Computed values

[r2SCAN] MnB4 (Immm), +2.4% biaxial strain in the (100) plane, other dimensions held: density of electronic states g(E) within roughly 0.2 eV on either side of the Fermi level = 0.103 states/eV per atom, spin polarization near E_F = -17.82 %, largest on-site spin moment = 0.747 Bohr magnetons, strain energy = 20.33 meV atom⁻¹, avg. in-plane stress (+ = tension) = 17.97 GPa
[HSE06] ordered Hf0.8Zr0.2Fe (P4/mmm): density of electronic states g(E) within roughly 0.2 eV on either side of the Fermi level = 0.120 states/eV per atom
[HSE06] UNiBi2 (P4/nmm) (remark: not the ground state): density of electronic states g(E) within roughly 0.2 eV on either side of the Fermi level = 0.456 states/eV per atom, spin polarization near E_F = 29.42 %, largest on-site spin moment = 2.409 Bohr magnetons
[r2SCAN+rVV10] Cd3MgO (Pm-3m): density of electronic states g(E) within roughly 0.2 eV on either side of the Fermi level = 0.333 states/eV per atom
[PBEsol] CdAg5Zn2 (I4/mmm) (remark: doubtful: the k-mesh, or the interpolation on it, may be too coarse): density of electronic states g(E) within roughly 0.2 eV on either side of the Fermi level = 0.296 states/eV per atom
[PBEsol] LaFeCuAl5 (Imm2), +2.25% shear strain between [001] and [010]: density of electronic states g(E) within roughly 0.2 eV on either side of the Fermi level = 0.502 states/eV per atom, strain energy = 1.385 meV atom⁻¹, shear stress component = 1.159 GPa
[r2SCAN] Ti6CoAg (I4/mmm): density of electronic states g(E) within roughly 0.2 eV on either side of the Fermi level = 1.047 states/eV per atom, Voigt–Reuss–Hill shear modulus = 50.74 GPa, aggregate Young's modulus Y (VRH) = 134.9 GPa, C11 = 194.0 GPa, C12 = 93.76 GPa, C13 = 116.7 GPa
[HSE06] VNi (P4/mmm): density of electronic states g(E) within roughly 0.2 eV on either side of the Fermi level = 0.528 states/eV per atom, mean Fermi velocity ⟨v_F⟩ = 6.094 10⁵ m/s
[r2SCAN] VNi2Si2 (I4/mmm): density of electronic states g(E) within roughly 0.2 eV on either side of the Fermi level = 0.312 states/eV per atom, spin polarization near E_F = -55.56 %, largest on-site spin moment = 1.083 Bohr magnetons
[rev-vdW-DF2] Zr2I4BrCl (Pm), at 3 GPa: density of electronic states g(E) within roughly 0.2 eV on either side of the Fermi level = 0.406 states/eV per atom
[OFR2] ordered Sn0.5Ge0.5Pb2 (Cm): density of electronic states g(E) within roughly 0.2 eV on either side of the Fermi level = 0.226 states/eV per atom
[BEEF-vdW] Zr6MoCu (Pmmm): density of electronic states g(E) within roughly 0.2 eV on either side of the Fermi level = 1.114 states/eV per atom
[optB86b-vdW] CrIr2Sn (Fm-3m): density of electronic states g(E) within roughly 0.2 eV on either side of the Fermi level = 0.728 states/eV per atom, mean Fermi velocity ⟨v_F⟩ = 2.257 10⁵ m/s, spin polarization near E_F = 74.76 %, largest on-site spin moment = 2.921 Bohr magnetons
[rev-vdW-DF2] 1T-NbSe2 (P-3m1), +4.5% shear strain between [0001] and [11-20]: density of electronic states g(E) within roughly 0.2 eV on either side of the Fermi level = 0.581 states/eV per atom, mean Fermi velocity ⟨v_F⟩ = 4.799 10⁵ m/s, strain energy = 2.709 meV atom⁻¹, shear stress component = 0.882 GPa
[BEEF-vdW] Mo4Cu3 (Fmmm): density of electronic states g(E) within roughly 0.2 eV on either side of the Fermi level = 0.646 states/eV per atom
[PBEsol] Zr2PbP (P63/mmc), -0.5% biaxial strain in the (10-10) plane (remark: doubtful: the average over energy may be far from the value at the Fermi level itself, and can even change the other way): density of electronic states g(E) within roughly 0.2 eV on either side of the Fermi level = 0.692 states/eV per atom
[SG4] Hf3Nb2Pt (Cmmm): density of electronic states g(E) within roughly 0.2 eV on either side of the Fermi level = 1.126 states/eV per atom
[AM05] MoIrCo (P21/m): density of electronic states g(E) within roughly 0.2 eV on either side of the Fermi level = 0.897 states/eV per atom
[HSE06+D3(BJ)] Sn3S3Se2Te (P3m1), +1.6% biaxial strain in the (0001) plane (remark: doubtful: the average over energy may be far from the value at the Fermi level itself, and can even change the other way): density of electronic states g(E) within roughly 0.2 eV on either side of the Fermi level = 0.072 states/eV per atom
[r2SCAN] Ru3CuCo3 (R3m): density of electronic states g(E) within roughly 0.2 eV on either side of the Fermi level = 0.961 states/eV per atom, spin polarization near E_F = 1.78 %, largest on-site spin moment = 2.040 Bohr magnetons
[r2SCAN+D3(BJ)-ATM] Ce2O2Cl5 (Cmmm), -2.25% biaxial strain in the (010) plane, other dimensions held: density of electronic states g(E) within roughly 0.2 eV on either side of the Fermi level = 0.601 states/eV per atom, strain energy = 12.89 meV atom⁻¹, avg. in-plane stress (+ = tension) = -3.827 GPa
[r2SCAN] Pd4Pt3 (Imm2): density of electronic states g(E) within roughly 0.2 eV on either side of the Fermi level = 1.811 states/eV per atom
[PBEsol] Nb4Al3 (I4/mmm): density of electronic states g(E) within roughly 0.2 eV on either side of the Fermi level = 0.963 states/eV per atom
[r2SCAN+rVV10] FeCoB2 (Imma): density of electronic states g(E) within roughly 0.2 eV on either side of the Fermi level = 0.399 states/eV per atom, spin polarization near E_F = -43.17 %, largest on-site spin moment = 1.685 Bohr magnetons